Calculations on hcp Ti0.833Al0.167 random solid solution with the (0001) plane displaced by (1/2)(1/3)[1-100] (without segregation) with r2SCAN (remark: this method probably overstates the magnetism; rough) yield an increase in separation across the fault, along the fault normal of 0.09 angstrom.
Calculations on a H interstitial complexed with a substitutional Se atom in diamond cubic Si [Fd-3m, #227] (net spin 0 μB at charge +1 and 1 μB at charge 0) with HSE06 (remark: depends on the cell's size) yield a charge-state transition level (+1/0) referenced to the VBM of 1.11 eV and a charge-state transition level (+1/0) under the CBM of 0.03 eV.
Calculations on the gas-phase reaction GeH3(SMe) → GeH2 + MeSH with PBE0-D3(BJ) (remark: not checked against measurements) yield an enthalpy of reaction at 298 K of 197.9 kJ mol⁻¹ and a ΔrS(298 K, 1 bar) of 150 J/(mol K).
Calculations on the reaction Mo((CH3)3CN)2(N(CH3)2)2* → Mo((CH3)3CN)2(N(CH3)2)* + N(CH3)2* on Mo(110) precovered with 1.1 (CH3)3CN per nm² (1.75 nm² cell) with harmonic transition-state theory on optB88-vdW//rev-vdW-DF2 (remark: the same calculation in rev-vdW-DF2 missed its lab check on clean surfaces' barriers; the barrier may be far too high, as the top wasn't joined to the reactant; no saddle, as the path falls straight to the products; may be too fast, as any rise to the separated fragments isn't counted) yield a log10 of the probability of reaction per impinging gas molecule at 300 °C, provided the layer does not block it of 0.0.